When Hf2CN (Fd-3m) (face: (5 1 1)) is calculated with r²SCAN, the weighted surface energy of the Wulff shape is 1.77 J/m^2, the flatness of the minimum-surface-energy crystal shape is 1, the degree of elongation of the equilibrium particle shape is 1, the nanoparticle formation energy (size 5 nm) is -1.362 eV/atom and the contribution of {511} to the surface area of the equilibrium crystal shape (ECS) is 0.0 %.
When CuTa2Se4 (Pmn21) is calculated with r²SCAN, the weighted surface energy of the Wulff shape is 0.74 J/m^2, the percentage of total facet area from the dominant form in the equilibrium morphology is 38 %, the flatness of the minimum-surface-energy crystal shape is 1.56, the degree of elongation of the equilibrium particle shape is 1, the degree of sphericity of the equilibrium crystal habit is 0.91 and the nanoparticle formation energy (size 5 nm) is -0.674 eV/atom.
We ran r²SCAN on B1 NbC and found that its weighted surface energy of the Wulff shape is 1.54 J/m^2, its percentage of total facet area from the dominant form in the equilibrium morphology is 100 %, its flatness of the minimum-surface-energy crystal shape is 1, its degree of elongation of the equilibrium particle shape is 1 and its nanoparticle formation energy (size 5 nm) is -0.475 eV/atom. As measured, it has a mean surface energy of 2.35 J/m².
When L12 ScPt3 (Pm-3m) is calculated with r²SCAN, the weighted surface energy of the Wulff shape is 2.11 J/m^2, the percentage of total facet area from the dominant form in the equilibrium morphology is 44 %, the flatness of the minimum-surface-energy crystal shape is 1, the degree of elongation of the equilibrium particle shape is 1, the degree of sphericity of the equilibrium crystal habit is 0.96 and the nanoparticle formation energy (size 5 nm) is -0.860 eV/atom.